Simulation summary

1. 2H-MoS2 in P63/mmc, Ta on Mo's site, 2H polytype, at the measured lattice, charge -1: r²SCAN average Bader charge of 6 S atoms 2.4 Å from the defect center -0.72 e, average Bader charge of 6 Mo atoms 3.2 Å from the defect center 1.22 e, average Bader charge of 3 S atoms 4.0 Å from the defect center -0.64 e
2. ($\bar{1}$11)-oriented monoclinic HfO$_{2}$ after surface hydroxylation (2.3 × 10¹⁴ terminal and 2.3 × 10¹⁴ bridging OH groups/cm²), S atom (in CH3O3S; bonded to 3 O and C) of reacted MeSO3H (split into CH3O3S (on Hf) and H (on O)), coverage = 0.76/nm2: r²SCAN on r²SCAN+rVV10 geometries (remark: other products may be lower) Bader atomic charge q(S) in the electronic ground state 3.20 e, Q$_{Bader}$ of S (final state, incl. core-hole charge) 2.35 e, Bader electron gain ΔN of the adsorbate in response to core ionization (overestimates the transferred charge) 0.16